* TiSe (No. 187): HISS electronic DOS in a window of about ±0.2 eV centered on the Fermi energy 0.114 states/eV per atom
* Ni<sub>6</sub>Ti<sub>7</sub> (No. 166), (10-11) face, 12.3 Å thick film: r2SCAN meta-GGA electronic DOS in a window of about ±0.2 eV centered on the Fermi energy 1.255 states/eV per atom
* RhMo<sub>2</sub>Ta<sub>3</sub> (No. 65), (010) face, 20.1 Å thick film: vdW-DF-cx electronic DOS in a window of about ±0.2 eV centered on the Fermi energy 0.730 states/eV per atom
* ZnCa<sub>3</sub> (No. 62), (100) face, 3.9 Å thick film: r2SCAN meta-GGA electronic DOS in a window of about ±0.2 eV centered on the Fermi energy 0.751 states/eV per atom
* Ga2Sn2Bi (I4/mmm), (101) surface, 7.5 Å film: DFT (PBEsol) (remark: doubtful) electronic DOS in a window of about ±0.2 eV centered on the Fermi energy 0.461 states/eV per atom
* Ir8Cu (I4/mmm), (110) surface, 11.4 Å film: r²SCAN+SOC electronic DOS in a window of about ±0.2 eV centered on the Fermi energy 1.194 states/eV per atom
* AlCa<sub>2</sub>Sr (No. 99): r²SCAN-L electronic DOS in a window of about ±0.2 eV centered on the Fermi energy 0.800 states/eV per atom, mean carrier speed at the Fermi energy 3.880 10⁵ m/s
* Sn<sub>4</sub>Ni<sub>3</sub> (No. 166), (0001) face, 8.7 Å thick film: DFT (PBEsol) electronic DOS in a window of about ±0.2 eV centered on the Fermi energy 0.598 states/eV per atom